an SnS-type monolayer of SnGeSe2 (Ge and Se above, Sn and Se below), uniform polarization reversal at fixed lattice, s is the path length over all atoms | r2SCAN+rVV10 (remark: not checked against measurements) | ferroelectric displacement of the metal ions along armchair at s = 1.5 Å: -0.26 angstrom | ferroelectric displacement of the metal ions along armchair at s = 1.68 Å: -0.39 angstrom | ferroelectric displacement of the metal ions along armchair at s = 1.87 Å: -0.50 angstrom